SiH2CH3(ads) → SiHCH3(ads) + H(ads) on HfSi(210) (Si termination, b < c < a setting) by optB88-vdW//rev-vdW-DF2 (remark: not checked against measurements) -> reaction energy for separately adsorbed reactants and products 0.13 eV
clean (0001)-oriented α-Al2O3 surface, surface Al atom (bonded to 3 O, and to Cl of the adsorbate; 0.5 Å above the adsorbate-free surface's top heavy atom) beside reacted SiMe2Cl2 (split into C2H6ClSi (on O) and Cl (on Al)), coverage 0.73 × 10¹⁴ cm⁻² by HSE06 ΔSCF on r2SCAN+rVV10 geometries (remark: its lab check passed, but had no case like this; other products may be lower) -> Al 2p3/2 CLS relative to the substrate component -0.74 eV
D1a WNi4 by r2SCAN with spin–orbit coupling + Boltzmann transport (remark: the same calculation in r2SCAN missed its lab check) -> a-axis phonon-limited resistivity at 673 K 82.2 uOhm cm, electron-phonon resistivity at 673 K along [001] 47.0 uOhm cm, average electrical resistivity over crystal directions at 673 K, phonon scattering only 65.8 uOhm cm
single Nb atom on freestanding 1T-HfSe2 monolayer with two Se vacancies at nearest sites on opposite faces by RPBE on r2SCAN+rVV10 geometries (remark: not checked against measurements; the empty opening is metastable) -> through-sheet diffusion barrier from where the atom lands 1.43 eV
zinc-blende ZnS(110) with 2/3 ML molecular H2S and 1/3 ML dissociated H2S (SH + H), ML counted per top Zn, reaction S-H* + ZnEt2 → S-ZnEt* + C2H6 (first ligand exchange), periodic surface cell, 1.22 nm² by rev-vdW-DF2//r2SCAN+rVV10 (remark: r2SCAN+rVV10 missed its lab check on barriers; the reference surface relaxed to a lower form) -> forward reaction barrier from the adsorbed state 0.30 eV, apparent activation energy (TS relative to the separated reactants) -0.28 eV, reverse barrier from the adsorbed products 1.88 eV, Ea,overall incl. desorption (largest energy increase from any state to a later one) 0.30 eV
gas-phase proton-transfer reaction GeH3OCH3 + CH3OH → GeH2(OCH3)2 + H2 by transition-state theory with Eckart tunneling on ωB97M-V//ωB97X-D3(BJ) (remark: this method missed its lab check on rates) -> log10 P_rxn (per collision, T = 100 °C, high-pressure limit) -24.5, log10 P_rxn (per collision, T = 200 °C, high-pressure limit) -20.5, log10 P_rxn (per collision, T = 300 °C, high-pressure limit) -17.9, log10 P_rxn (per collision, T = 400 °C, high-pressure limit) -16.0
Ge(100)-p(2×2) with tilted dimers and no adsorbates, reaction TiCl3* → TiCl2* + Cl* (further dissociation; following TiCl4 → TiCl3* + Cl*; the grafted Ti is bonded to two Ge of the surface), periodic surface cell, 1.28 nm² by r2SCAN+rVV10 (remark: not checked against measurements; a state may be no true minimum) -> energy of the products relative to the reactants 0.84 eV
amorphous HfO2/monolayer WSe2 stack, W atom (bonded to 5 Se at 2.48 to 2.53 Å and 1 W at 3.14 Å; 2.6 Å from the defect's centre; 3.1 Å into the monolayer WSe2 from the other interface) at a Se vacancy (charge -2; 1.6 Å into the monolayer WSe2 from the interface) in a stack by HSE06 on HSE06+D3(BJ) geometries (remark: one small model of the interface) -> q_IAO(W) in the ground state 0.20 e
the reaction Ru(C6H6)(chd)* → Ru(C6H6)* + chd* on Ru(10-15) precovered with 5.9 O per nm², 1.69 nm² cell, chd: 1,3-cyclohexadiene by optB88-vdW//rev-vdW-DF2 (remark: the same calculation in rev-vdW-DF2 missed its lab check on clean surfaces' barriers; the barrier may be far too high, as the path may not begin at the reactant's lowest pose; the layer rearranges into a higher form than its reference, and a lower one may exist; the search may have missed a lower arrangement of the layer; no saddle was found on the path) -> E_max(proposed path) − E(gas-phase reactant) -2.63 eV, coverage-induced shift of the proposed path's energy maximum (vs. clean surface, gas-phase reference) 0.94 eV
cobalt at the coincidence-lattice interface between the (111) face of Cu and the (0001) face of Ti, 1 solute per 0.66 nm², 4:3 surface unit cell match, twist angle 30°, Ti strain -0.6% and -0.6% by RPBE (remark: the same calculation in r2SCAN missed its lab check; an idealized interface, with no sites tried inside the Ti; the conductor would break within itself first) -> Rice-Wang change in cleavage work per impurity atom (negative when embrittling), impurity left on the Ti side of the cleaved interface -0.29 eV
trigonal Ni2Al3 (P-3m1), suspended 0.66 nm diameter [2-1-10]-oriented nanowire, Al6Ni4 per period, 10 atoms in total by RPBE on rescaled r2SCAN geometries -> g(EF), electronic density of states per atom at the Fermi level 0.781 states/(eV atom)
thermal ALD of iridium on Ir(100) from (1,5-cyclooctadiene)(cyclopentadienyl)iridium and O3, doses: 10 Pa for 2 s then 100 Pa for 10 s, with 5 s purges, cod: 1,5-cyclooctadiene by a mean-field microkinetic model on optB88-vdW//rev-vdW-DF2 (worse than guessing on published processes) (remark: this model missed its lab check; the model has no sink for the precursor's carbon, so any that stays limits growth; no sign that the precursor is stable; near this end, the outcome rests on a by-product's vapour pressure, which is very unsure; near this end, etching may be this functional's error) -> top of the ALD temperature window over a 50 to 400 °C sweep 375 °C
hydroxylated monoclinic HfO2 (-111) with terminal and bridging OH densities of 2.3 and 2.3 nm⁻² respectively, reaction O-H* + BH3 → O-BH2* + H2 (first ligand exchange), slab area 1.31 nm² per cell by r2SCAN+rVV10 (remark: this method missed its lab check on barriers; other bonds change too) -> barrier height ΔE‡ referenced to the adsorbed reactant state 0.80 eV, ΔE‡ relative to separated reactants -1.23 eV, reverse barrier from the adsorbed products 1.19 eV
amorphous 2:3:1 indium-gallium-zinc oxide, In atom (bonded to 5 O; 2.85 Å from the defect) at an O vacancy holding one H (charge -1; as H on metal; the missing O was bonded to 2 In, 1 Ga and 1 Zn; nearest metals In at 1.7 Å, Zn at 2.2 Å, Ga at 2.3 Å, In at 3.1 Å and Ga at 3.4 Å) by LAK on r2SCAN geometries (remark: such values missed their lab check, which had only other elements; a learned potential made the glass; it may ionize in a larger cell; metals trap two of the electrons, and in HSE06 such forms are almost never as stable as charge +1) -> ¹¹⁵In nuclear quadrupole coupling constant (C_Q) -215 MHz
zinc-blende BN, Mg at an interstitial site, charge state 0, 1×10²⁰ defects per cm³ by HSE06 (partly with r2SCAN force constants) + T-matrix and Boltzmann transport (remark: the same calculation in r2SCAN missed its lab check; from a small supercell, whose images affect the defect strongly) -> κL (300 K, boundary MFP 20 nm) 48.1 W/(m·K), κL (300 K, boundary MFP 100 nm) 95.8 W/(m·K), κL (300 K, boundary MFP 1000 nm) 149 W/(m·K)
Ni(CH3CH(CH3)NCHCHNC(CH3)CH3)(iPr-dad) adsorbed on Ni/Si-terminated NiSi(010) (axes b < a < c), iPr-dad: 1,4-diisopropyl-1,4-diazabutadiene by optB88-vdW//rev-vdW-DF2 (remark: the same calculation in rev-vdW-DF2 missed its lab check; some starts fell apart, so it may be short-lived) -> formation energy (reference phases: Ni(s), CH4(g), NH3(g), H2(g)) 11.66 eV
gas-phase adduct of Sn(CH3O)3Cl with CH3OH preceding protonolysis to Sn(CH3O)4 and HCl, 2S+1 = 1 by ωB97X-D3(BJ) -> Sn-Cl internuclear distance for the bond broken in going from reactants to products 2.32 angstrom, Mayer bond order of the Sn–Cl bond broken in the reaction 0.94, H-O internuclear distance for the bond broken in going from reactants to products 0.97 angstrom, Mayer bond order of the H–O bond broken in the reaction 0.95, d(Sn–O) for the bond formed by the reaction 2.32 angstrom, Sn-O Mayer bond order (bond formed by the reaction) 0.33
amorphous HfO2 on an amorphous In3GaZn2O8 substrate, Zn atom (bonded to 3 O at 1.90 to 2.04 Å and 1 N at 2.01 Å; bonded to the added N; 1.3 Å into the amorphous In3GaZn2O8 from the interface) at an O vacancy with added NH (charge +2; 0.4 Å into the amorphous In3GaZn2O8 from the interface) in a stack by HSE06 ΔSCF (remark: atoms' shifts narrowly missed their lab check; one small model of the interface; includes a wider rearrangement of the stack; the passivant doesn't stay bonded at the defect; a lower structure may be missing) -> Zn 2p XPS peak shift toward higher binding energy from the average position inside the amorphous In3GaZn2O8 before the defect is introduced 0.02 eV
a-InGaZnO4 terminated by OH at an areal density of 6.9 nm⁻², band of the O-H stretch of hydrogen-bonded OH bonded to Ga and In (one mode per cell) at the reacting site before the step O-H* + AlMe3 → O-AlMe2* + CH4, supercell cross-section 1.2 nm² by PBEsol (remark: such values missed their lab check in r2SCAN+rVV10; one small patch, and a learned potential made the glass) -> vibrational frequency in the harmonic approximation 3112 cm^-1
gas-phase ion-pair formation e⁻ + Ti(C5Me5)H3 → Ti(C5Me5)H2⁺ + H⁻ + e⁻ by B2GP-PLYP-D3(BJ)//ωB97X-D3(BJ) (remark: not checked against measurements) -> thermodynamic threshold (T = 0 K) 8.29 eV
alpha-quartz SiO2 (P3_221), C–As defect pair (C_O–As_Si), overall spin moment 2 μB when the defect charge is +3, 1 μB when it is +2, metastable arrangement when it is +2 by r2SCAN (remark: it has rearranged away from the named sites; one charge is never the lowest (negative U); the same atoms are lower as another defect; the spin is unsure; the pair isn't bound at some charges; an unsure charge correction; this method missed its lab check) -> (+3/+2) triple donor level above the valence band 0.07 eV, (+3/+2) triple donor level below the conduction band 6.53 eV
subsurface interstitial H under the Si-terminated hexagonal MoSi2(10-11) surface, H coverage 9.8 atoms/nm² (7 per cell), most weakly bound atom at its most stable subsurface site within 2.15 Å of the surface, the rest staying adsorbed by rev-vdW-DF2 -> lowest of three vibrational eigenfrequencies with only the H atom free to move 617 cm^-1, wavenumber ν̃ of the second highest of three localised hydrogen vibrations in a static lattice 1102 cm^-1, ν_max(H) (highest of 3 modes, fixed host) 1347 cm^-1
aqueous cleavage of the Si-O bond of Si(OH)2-O in the ring Si(OH)2O(SiH2O)3 (a cluster model of SiO2) by HF with H3PO4, associative mechanism, 3 additional explicit waters, preformed etchant complex at 1 mol/L by LC-ωPBE-D3(BJ)/SMD//B3LYP-D4 (remark: this method missed its lab check; the change with temperature is unreliable) -> lg(k/s⁻¹) per bond from Eyring theory at 80 °C and c(preassociated etchant) = 1 mol/L 2.4, lg(k/s⁻¹) per bond from Eyring theory at 160 °C and c(preassociated etchant) = 1 mol/L 2.2
a-InZnO (In:Zn = 2:1), In atom (bonded to 5 O at 2.07 to 2.28 Å), pristine, quenched model 6 by r2SCAN (remark: such values missed their lab check, which had only other elements; a learned potential made the glass) -> ¹¹⁵In nuclear quadrupole coupling constant (C_Q) -228 MHz, asymmetry parameter of the nuclear quadrupole interaction 0.69